{"compound": "TaNb3C2N2", "space_group": "R-3m", "system": "+1.6% biaxial strain in the (0001) plane", "method": "DFT-LDA", "electronic density of states near the Fermi level (within about 0.2 eV) [states/eV per atom]": 0.414}
{"compound": "Ni3Al4", "space_group": "C2/m", "system": "+0.75% shear strain between [001] and [010]", "method": "vdW-DF-cx", "electronic density of states near the Fermi level (within about 0.2 eV) [states/eV per atom]": 0.493}
{"compound": "FeB-type TiSi", "system": "+2.4% strain applied along the [001] axis", "method": "LDA (VWN)", "electronic density of states near the Fermi level (within about 0.2 eV) [states/eV per atom]": 0.333}
{"compound": "AlNiZr", "space_group": "P-62m", "system": "(11-20) in-plane biaxial strain of +2%", "method": "r2SCAN meta-GGA", "electronic density of states near the Fermi level (within about 0.2 eV) [states/eV per atom]": 0.503}
{"compound": "IrLaBa2O6", "space_group": "R-3", "system": "(0001) in-plane biaxial strain of -2.4%", "method": "DFT (PBE)", "electronic density of states near the Fermi level (within about 0.2 eV) [states/eV per atom]": 0.351, "spin polarization around the Fermi energy [%]": -94.82, "largest local magnetic moment (spin contribution) [μ_B]": 0.861, "strain energy per atom [meV per atom]": 7.804, "average in-plane stress (σxx + σyy)/2 (tensile > 0) [GPa]": -2.848}
{"compound": "Zn2NF", "space_group": "P-4m2", "system": "external pressure of 5 GPa", "method": "DFT-LDA", "electronic density of states near the Fermi level (within about 0.2 eV) [states/eV per atom]": 0.107}
{"compound": "VTiHfN3", "space_group": "P3m1", "system": "(11-20) in-plane biaxial strain of +0.8%", "method": "DFT (PBEsol)", "remark": "doubtful", "electronic density of states near the Fermi level (within about 0.2 eV) [states/eV per atom]": 0.517}
{"compound": "TaWS4", "space_group": "P-6m2", "method": "PBE+D3(BJ)", "electronic density of states near the Fermi level (within about 0.2 eV) [states/eV per atom]": 0.386}
{"compound": "Mo2TiB6", "space_group": "R-3m", "method": "DFT (PBEsol)", "electronic density of states near the Fermi level (within about 0.2 eV) [states/eV per atom]": 0.421, "Hill shear modulus [GPa]": 194.1, "polycrystalline Young's modulus (Hill) [GPa]": 477.8, "elastic stiffness c11 [GPa]": 625.4, "elastic stiffness c12 [GPa]": 125.9, "elastic stiffness c13 [GPa]": 194.0}
{"compound": "MnTi3", "space_group": "Cmmm", "method": "r2SCAN meta-GGA", "electronic density of states near the Fermi level (within about 0.2 eV) [states/eV per atom]": 1.365, "Fermi velocity averaged over the Fermi surface [10⁵ m/s]": 2.303}
{"compound": "VHfO4", "space_group": "Cmmm", "system": "+0.8% strain applied along the [100] axis", "method": "DFT (PBEsol)", "electronic density of states near the Fermi level (within about 0.2 eV) [states/eV per atom]": 0.598, "spin polarization around the Fermi energy [%]": 100, "largest local magnetic moment (spin contribution) [μ_B]": 1.020, "strain energy per atom [meV per atom]": 0.757, "uniaxial stress (+ tensile, − compressive) [GPa]": 2.722}
{"compound": "Ge2C3", "space_group": "R3m", "method": "DFT-LDA", "electronic density of states near the Fermi level (within about 0.2 eV) [states/eV per atom]": 0.153}